According to MS2, a freestanding sheet of iron diiodide (under +0.5% of biaxial strain in its plane) (remark: not the ground state) has an electronic DOS in a window of about ±0.4 eV centered on the Fermi energy of 0.782 states/eV per atom, a spin polarisation in the vicinity of the Fermi level of -93.85 % and a largest single-site spin moment (m_max) of 3.386 μ_B. At the LAK level, a substitutional nitrogen impurity at the carbon site (site 5 of 5) in MoSi4C5 [P3m1] (20% N) shows an electronic DOS in a window of about ±0.4 eV centered on the Fermi energy of 0.297 states/eV per atom. At the DFT-PBE level, neutral antisite aluminum on the gallium sublattice (site 1 of 6) in Ga3AlN3As [P3m1] (48-atom cell) shows an electronic DOS in a window of about ±0.4 eV centered on the Fermi energy of 0.129 states/eV per atom. At the DFT-PBEsol level, HfNbTi2O8 [Cmm2] shows an electronic DOS in a window of about ±0.4 eV centered on the Fermi energy of 0.347 states/eV per atom, a spin polarisation in the vicinity of the Fermi level of 37.49 % and a largest single-site spin moment (m_max) of 0.278 μ_B.